Computed values

compound & symmetry & theory & electronic density of states at the Fermi level N(EF) [per eV per atom] \\
\hline
Ti3TaRh & C2/m, no. 12 & r²SCAN & 1.04 \\
Zr4Al2CN & P-3m1 & r²SCAN & 0.43 \\
MnNi9In2 & P4/mmm, no. 123 & r²SCAN & 0.64 \\
Mg2MnPt9 & P4/mmm, no. 123 & r²SCAN & 0.79 \\
Ca2FePdO6 & P21/c & r2SCAN+U & 0.52 \\
La3RhIn3Ge2 & P-62m, no. 189 & r²SCAN & 0.34 \\
Mn5Co4Ru & P4/mmm, no. 123 & r²SCAN & 0.69 \\
CaRu2PN & Cmcm, no. 63 & r²SCAN & 0.34 \\
Co3AlSi5 & C2/c, no. 15 & r²SCAN & 0.43 \\
PdZn2In & Cmcm, no. 63 & r²SCAN & 0.31 \\
Y5Mg4Ru4 & I4/m & r²SCAN & 0.40 \\
V6NiGe & Pm-3, no. 200 & r²SCAN & 1.00 \\
La3Co2Ge7 & Cmmm, no. 65 & r²SCAN & 0.56 \\
Ca2FeRhSn4 & Amm2, no. 38 & r²SCAN & 0.36 \\
Y4MgTe5 & I4/m & r2SCAN+rVV10 & 0.49 \\
TiGeTe & P4/nmm, no. 129 & r2SCAN+rVV10 & 0.25 \\